Calculated properties

Rb<sub>4</sub>ICl<sub>7</sub> in No. 38 | r2SCAN+rVV10 (remark: doubtful) | hole effective mass (harmonic mean over directions): 1.337 m0
Al<sub>4</sub>Si<sub>4</sub>TeSe<sub>3</sub> in No. 6 | rev-vdW-DF2 | hole effective mass (harmonic mean over directions): 0.336 m0 | arithmetic mean of the Voigt and Reuss shear moduli: 21.54 GPa | Hill Young's modulus E<sub>H</sub>: 53.78 GPa | highest Γ-point phonon frequency of the simulation cell: 483.3 cm⁻¹ | AlSiTe–AlSiSe mixing energy (R-3m endmembers as reference): 4.516 meV per atom | ν<sub>VRH</sub>: 0.248